Calculated properties

Q: What does HSE06 ΔSCF on r²SCAN+rVV10 geometries give for an N atom (bonded to 2 C and Ta, and to Hf of the surface; N-C 1.48 to 1.49 Å, N-Ta 2.26 Å, N-surface Hf 2.28 Å) of intact adsorbed Ta(NMe2)5 on HfO₂(-111) (monoclinic, fluorinated, F coverage 18.3 nm⁻²) (coverage 0.76 per nm²) (remark: its lab check passed, but had no case like this; the surface is metastable, as it has a lower form; a bond of the surface opens)?
A: The binding energy Eb of the nitrogen 1s level with respect to the vacuum level of the surface without adsorbates (calibrated to one measured line) is 405.68 eV.

Q: What does HSE06 ΔSCF on r²SCAN+rVV10 geometries give for an N atom (in C4H13N2Si; bonded to 2 C and Si, and to Zn of the surface) of the adsorbed product of the step SiH(NMe2)3 → SiH(NMe2)2* + NMe2* on bare wurtzite ZnO(10-10) surface (coverage 0.75 per nm²) (remark: its lab check passed, but had no case like this; the product may have lower forms)?
A: The binding energy Eb of the nitrogen 1s level with respect to the vacuum level of the surface without adsorbates (calibrated to one measured line) is 405.13 eV.

Task: estimate the r²SCAN ΔSCF on r²SCAN+rVV10 geometries result for an N atom (bonded to 2 C and Hf, and to Al of the surface) of intact adsorbed Hf(NEtMe)4 on a-Al₂O₃ with OH coverage of 7.2 nm⁻² (coverage 0.45 per nm²) (remark: its lab check passed, but had no case like this; one small patch, and a learned potential made the glass; the surface is metastable, as it has a lower form; at best metastable, as a reacted form is lower).
Answer: binding energy Eb of the nitrogen 1s level with respect to the vacuum level of the surface without adsorbates (calibrated to one measured line) 403.31 eV

Task: estimate the r²SCAN ΔSCF result for an N atom (bonded to 4 Ti at 2.02 to 2.17 Å and 1 Al at 2.06 Å; bonded to the added Al; 0.3 Å into the electrode from the electrode's outer plane) at Al on Ti's site (in the electrode's outer plane) in a stack of monoclinic HfO2(010) between TiN(001) electrodes with 7.5 more O per nm² (remark: atoms' shifts narrowly missed their lab check; one small model of the interface).
Answer: Fermi-level-referenced N 1s binding energy (calibrated with one measured line) 396.11 eV and shift in the nitrogen 1s binding energy from its average in the interior of the electrode in the structure without the defect -0.95 eV

Task: estimate the HSE06 ΔSCF on r²SCAN+rVV10 geometries result for an N atom (in C2H6N; bonded to 2 C, and to Si of the surface) of reacted Ti(NMe2)4 (split into C6H18N3Ti (on N and Si) and C2H6N (on Si)) on beta-Si₃N₄ (0001) (clean surface) (coverage 0.67 per nm²) (remark: its lab check passed, but had no case like this; the surface is metastable, as it has a lower form; other products may be lower).
Answer: binding energy Eb of the nitrogen 1s level with respect to the vacuum level of the surface without adsorbates (calibrated to one measured line) 403.83 eV and nitrogen 1s core-electron binding energy shift (ΔCEBE) from the same level in the substrate 1.17 eV

Task: estimate the PBEsol ΔSCF on r²SCAN+rVV10 geometries result for an N atom (in C6H18N3Ti; bonded to 2 C and Ti; one of 3 alike) of reacted Ti(NMe2)4 (split into C6H18FN3Ti (with F from the slab, with no bond to the surface) and C2H6N (on Si)) on Si(100)-(2×1) with the dangling bond of every dimer atom saturated by one F (coverage 0.85 per nm²) (remark: its lab check passed, but had no case like this; other products may be lower).
Answer: binding energy Eb of the nitrogen 1s level with respect to the vacuum level of the surface without adsorbates (calibrated to one measured line) 403.84 eV

Task: estimate the RPBE ΔSCF on r²SCAN+rVV10 geometries result for an N atom (bonded to 2 C and Ta, and to Ru of the surface; one of 2 alike) of intact adsorbed Ta(NtBu)(NEt2)3 on Ru(0001) (clean surface) (coverage 0.63 per nm²) (remark: its lab check passed, but had no case like this).
Answer: N 1s core-level binding energy relative to EF (calibrated against one experimental peak) 398.08 eV

Task: estimate the r²SCAN ΔSCF on r²SCAN+rVV10 geometries result for an N atom (in C6H18N3Sn; bonded to 2 C and Sn; one of 2 alike) of reacted Sn(NMe2)4 (split into C6H18N3Sn (on Cu) and C2H6N (on Cu)) on Cu(100) (clean surface) (coverage 0.99 per nm²) (remark: its lab check passed, but had no case like this; other products may be lower).
Answer: N 1s core-level binding energy relative to EF (calibrated against one experimental peak) 397.54 eV